First-principles data

With SCAN, we obtain for ZrTaMoSi₆ (space group No. 3) a density of states within about 0.2 eV of the Fermi level of 0.277 states/eV per atom.

With r²SCAN, we obtain for Nb₃Ni₂ (space group No. 139) a density of states within about 0.2 eV of the Fermi level of 0.874 states/eV per atom, a Drude plasma energy (mean over directions) of 4.902 eV, a Drude plasma energy (in the basal plane) of 5.432 eV, a Drude plasma energy (along c) of 3.615 eV, a resistivity times mean free path, ρλ (mean over directions) of 9.197 10⁻¹⁶ Ω m² and a resistivity times mean free path, ρλ (in the basal plane) of 7.460 10⁻¹⁶ Ω m².

Calculations on Sn₃Se₄Te₂ (space group No. 156) (pressurized to 1 GPa) with rVV10 (remark: doubtful: it relaxed to a cell whose proportions differ from the given one's by over 8%) yield a density of states within about 0.2 eV of the Fermi level of 0.491 states/eV per atom.

Calculations on ordered TaSi₀.₅Ge₁.₅ (space group No. 8) with SCAN yield a density of states within about 0.2 eV of the Fermi level of 0.266 states/eV per atom.

Calculations on BaCdIn₃ (space group No. 119) (uniaxial [100] strain of +2%, laterally clamped) with r²SCAN+SOC yield a density of states within about 0.2 eV of the Fermi level of 0.332 states/eV per atom.

With HSE06, we obtain for ordered Zr₀.₅Ti₀.₅Si (space group No. 31) a density of states within about 0.2 eV of the Fermi level of 0.189 states/eV per atom.

Calculations on Pb₂TeSe₆ (space group No. 12) with LDA (remark: doubtful) yield a density of states within about 0.2 eV of the Fermi level of 0.309 states/eV per atom.

Calculations on YRhIn₂ (space group No. 63) (+1.6% equibiaxial strain in (100), other strain components zero) with r²SCAN+SOC yield a density of states within about 0.2 eV of the Fermi level of 0.538 states/eV per atom, an energy relative to the unstrained cell of 6.591 meV/atom and a mean in-plane stress, positive in tension of 2.913 GPa.

Calculations on Mn₂PtGe (space group No. 123) (uniaxially strained by -1.2% along [100]) with r²SCAN yield a density of states within about 0.2 eV of the Fermi level of 0.509 states/eV per atom, a mean Fermi velocity of 5.022 10⁵ m/s, a spin polarisation near the Fermi level of 13.49 %, a largest spin moment on one atom of 3.985 μB, an energy relative to the unstrained cell of 0.571 meV/atom and a uniaxial stress, positive in tension of -1.135 GPa.

With r²SCAN, we obtain for TiF (space group No. 166) (remark: doubtful: the average over energy may be far from the value at the Fermi level itself, and can even change the other way) a density of states within about 0.2 eV of the Fermi level of 0.326 states/eV per atom and a mean Fermi velocity of 1.579 10⁵ m/s.

With TM, we obtain for CuPt4Al5 (space group P4/m) a density of states within about 0.2 eV of the Fermi level of 0.319 states/eV per atom.

With LDA, we obtain for Sc₃Ru₂Ir (space group No. 123) a density of states within about 0.2 eV of the Fermi level of 0.562 states/eV per atom.

With vdW-DF-C09, we obtain for SrMoF₆ (space group No. 87) (uniaxially strained by -1% along [110]) a density of states within about 0.2 eV of the Fermi level of 0.950 states/eV per atom, a spin polarisation near the Fermi level of 100 % and a largest spin moment on one atom of 1.616 μB.

Calculations on BaSrZn (space group No. 216) with PBEsol yield a density of states within about 0.2 eV of the Fermi level of 1.405 states/eV per atom, a mean Fermi velocity of 2.978 10⁵ m/s, a shear modulus (Hill average) of 6.16 GPa, a Young's modulus (Hill average) of 16.51 GPa, an elastic constant C11 of 34.81 GPa and an elastic constant C12 of 8.26 GPa.

Calculations on rock-salt ScSe (space group No. 225) ((001) plane strained biaxially by +2%) with GW (G₀W₀@PBEsol) yield a density of states within about 0.2 eV of the Fermi level of 0.600 states/eV per atom and a mean Fermi velocity of 6.794 10⁵ m/s.

Calculations on IrIn6 (space group P4/mmm) (-2% biaxial strain in the (001) plane) with r²SCAN yield a density of states within about 0.2 eV of the Fermi level of 0.457 states/eV per atom and a mean in-plane stress, positive in tension of -1.612 GPa.

Calculations on Y2AgCu3 (space group P4mm) with PBEsol yield a density of states within about 0.2 eV of the Fermi level of 0.421 states/eV per atom, a shear modulus (Hill average) of 27.56 GPa, a Young's modulus (Hill average) of 75.17 GPa, an elastic constant C11 of 109.4 GPa, an elastic constant C12 of 74.53 GPa and an elastic constant C13 of 83.12 GPa.

With PBEsol, we obtain for TiRhCuGa (space group No. 216) ((111) plane strained biaxially by +1.2%) a density of states within about 0.2 eV of the Fermi level of 0.811 states/eV per atom, a mean Fermi velocity of 2.785 10⁵ m/s, an energy relative to the unstrained cell of 3.760 meV/atom and a mean in-plane stress, positive in tension of 3.586 GPa.

Calculations on TiRh2Ge2 (space group I4/mmm) (+1% biaxial strain in the (001) plane) with LDA yield a density of states within about 0.2 eV of the Fermi level of 0.629 states/eV per atom.

Calculations on Lu₂NiZn (space group No. 38) with PBEsol yield a density of states within about 0.2 eV of the Fermi level of 0.756 states/eV per atom, a mean Fermi velocity of 3.284 10⁵ m/s, a shear modulus (Hill average) of 23.29 GPa, a Young's modulus (Hill average) of 63.78 GPa, a Poisson's ratio (Hill average) of 0.369 and a longitudinal speed of sound in a polycrystal of 3.322 km/s.

With LDA, we obtain for ZrPtSe3Te (space group P3m1) a density of states within about 0.2 eV of the Fermi level of 0.203 states/eV per atom.

Calculations on V₂Al₃ (space group No. 12) (uniaxially strained by -2% along [001]) with LDA yield a density of states within about 0.2 eV of the Fermi level of 0.421 states/eV per atom.

With r²SCAN, we obtain for YRu₂AsSi (space group No. 107) a density of states within about 0.2 eV of the Fermi level of 0.334 states/eV per atom, a Drude plasma energy (mean over directions) of 4.635 eV, a Drude plasma energy (in the basal plane) of 3.931 eV, a Drude plasma energy (along c) of 5.790 eV, a resistivity times mean free path, ρλ (mean over directions) of 15.13 10⁻¹⁶ Ω m² and a resistivity times mean free path, ρλ (in the basal plane) of 20.57 10⁻¹⁶ Ω m².

Calculations on Ti₂VMo₂ (space group No. 166) with HSE06 yield a density of states within about 0.2 eV of the Fermi level of 0.892 states/eV per atom.